Task: estimate the DFT-HSE06 result for Ag3AuTeSe (space group No. 146) (-1.6% (0001) biaxial strain) (remark: without LO-TO splitting).
Answer: highest optical phonon frequency at Γ 196 cm⁻¹

Q: What does PET-OMAD-S+D3(BJ) (machine-learned potential) give for InGeBiS (space group P3m1) (remark: without LO-TO splitting)?
A: The highest optical phonon frequency at Γ is 261 cm⁻¹.

Q: What does LC-ωPBE give for the magnesium mercury sulfide MgHg3S4 (space group No. 12) (remark: without LO-TO splitting)?
A: The highest optical phonon frequency at Γ is 383 cm⁻¹.

Q: What does SOGGA11 give for ZrRh2Li intermetallic (space group No. 123) (remark: without LO-TO splitting)?
A: The highest optical phonon frequency at Γ is 517 cm⁻¹.

Task: estimate the DFT-HSE06 result for Pt4Zn intermetallic (space group No. 87) (remark: without LO-TO splitting).
Answer: highest optical phonon frequency at Γ 178 cm⁻¹

Q: What does DFT-PBEsol give for the indium tin sulfide In2SnS5 (space group No. 1) (remark: without LO-TO splitting)?
A: The highest optical phonon frequency at Γ is 370 cm⁻¹.

Q: What does DFT-r2SCAN give for Ga5AlN4Sb2 (space group Pmm2) (remark: without LO-TO splitting)?
A: The highest optical phonon frequency at Γ is 694 cm⁻¹.

Q: What does DFT-PBEsol give for MnCuGa intermetallic (space group No. 194) (+2.4% equibiaxial strain in (11-20), other strain components zero) (remark: without LO-TO splitting)?
A: The highest optical phonon frequency at Γ is 254 cm⁻¹.

Q: What does DFT-r2SCAN give for SiW (space group No. 129) (remark: without LO-TO splitting)?
A: The highest optical phonon frequency at Γ is 390 cm⁻¹.

Task: estimate the DFT-r2SCAN result for Co6ZnGaSn4 (space group P6/mmm) (remark: doubtful; without LO-TO splitting).
Answer: highest optical phonon frequency at Γ 294 cm⁻¹

Q: What does DFT-r2SCAN give for Ba2Y2AsP (space group Imma) (remark: without LO-TO splitting)?
A: The highest optical phonon frequency at Γ is 238 cm⁻¹.

Task: estimate the DFT-PBEsol result for VOsSb (space group F-43m) (remark: without LO-TO splitting).
Answer: highest optical phonon frequency at Γ 212 cm⁻¹

Q: What does DFT-r2SCAN give for Si7C (space group No. 121) (external pressure of 5 GPa) (remark: without LO-TO splitting)?
A: The highest optical phonon frequency at Γ is 732 cm⁻¹.

Q: What does r2SCAN+D3(BJ) give for ZrSHCl (space group R3m) (-2.4% uniaxial strain along [1-100]) (remark: without LO-TO splitting)?
A: The highest optical phonon frequency at Γ is 1437 cm⁻¹.

Q: What does DFT-HSE06 give for MoIr (space group Cmmm) (remark: without LO-TO splitting)?
A: The highest optical phonon frequency at Γ is 262 cm⁻¹.

Task: estimate the DFT-PBEsol result for PdCuNiSn2 intermetallic (space group No. 156) (remark: without LO-TO splitting).
Answer: highest optical phonon frequency at Γ 229 cm⁻¹

Q: What does DFT-HSE06 give for VWRhAu intermetallic (space group No. 47) (remark: without LO-TO splitting)?
A: The highest optical phonon frequency at Γ is 241 cm⁻¹.

Q: What does r2SCAN+rVV10 give for the tungsten molybdenum telluride WMo3Te8 (space group No. 44) (-1.5% (010) biaxial strain) (remark: without LO-TO splitting)?
A: The highest optical phonon frequency at Γ is 294 cm⁻¹.

Q: What does DFT-r2SCAN give for VRuFe4 intermetallic (space group No. 216) (in the TaRuFe4 lattice) (remark: doubtful; without LO-TO splitting)?
A: The highest optical phonon frequency at Γ is 435 cm⁻¹.

Task: estimate the DFT-PBEsol result for V8Rh (space group I4/mmm) (-1.2% uniaxial strain along [001]) (remark: without LO-TO splitting).
Answer: highest optical phonon frequency at Γ 329 cm⁻¹

Q: What does DFT-PBEsol give for LaScP (space group I4/mmm) (remark: without LO-TO splitting)?
A: The highest optical phonon frequency at Γ is 273 cm⁻¹.

Q: What does GFN1-xTB (tight binding) give for the indium gallium phosphide InGa2P3 (space group No. 119) (remark: without LO-TO splitting)?
A: The highest optical phonon frequency at Γ is 348 cm⁻¹.

Task: estimate the PET-OMAD-S+D3(BJ) (machine-learned potential) result for Rb2TeS2 (space group No. 36) (remark: without LO-TO splitting).
Answer: highest optical phonon frequency at Γ 318 cm⁻¹

Q: What does DFT-r2SCAN give for the calcium cadmium zinc telluride Ca2CdZn2Te5 (space group No. 119) (remark: without LO-TO splitting)?
A: The highest optical phonon frequency at Γ is 244 cm⁻¹.

Task: estimate the N12 result for the lead sulfide PbS2 (space group No. 140) (in the PbSe2 lattice) (remark: without LO-TO splitting).
Answer: highest optical phonon frequency at Γ 472 cm⁻¹

Q: What does DFT-r2SCAN give for InGa5B2P8 (space group No. 160) (in the InGa5B2As8 lattice) (remark: without LO-TO splitting)?
A: The highest optical phonon frequency at Γ is 663 cm⁻¹.

Q: What does GFN1-xTB (tight binding) give for SnGe12Si3 (space group No. 156) (remark: without LO-TO splitting)?
A: The highest optical phonon frequency at Γ is 316 cm⁻¹.

Q: What does DFT-r2SCAN give for RuSn intermetallic (space group No. 221) (remark: without LO-TO splitting)?
A: The highest optical phonon frequency at Γ is 162 cm⁻¹.

Task: estimate the PET-MAD-S 1.6+D3(BJ) (machine-learned potential) result for the lithium zinc aluminum sulfide LiZn2AlS4 (space group No. 121) (remark: without LO-TO splitting).
Answer: highest optical phonon frequency at Γ 438 cm⁻¹

Task: estimate the DFT-r2SCAN result for MgCu2GeTe4 (space group I-42m) (+3% biaxial strain in the (001) plane) (remark: without LO-TO splitting).
Answer: highest optical phonon frequency at Γ 242 cm⁻¹

Task: estimate the PBEsol+D3(BJ) result for the strontium aluminum phosphide SrAl2P2 (space group No. 166) (remark: without LO-TO splitting).
Answer: highest optical phonon frequency at Γ 448 cm⁻¹

Q: What does DFT-r2SCAN give for Ta2MoRh intermetallic (space group No. 123) (remark: doubtful: differences from other cells or methods may come from unequal k-meshes, smearings or other settings; without LO-TO splitting)?
A: The highest optical phonon frequency at Γ is 248 cm⁻¹.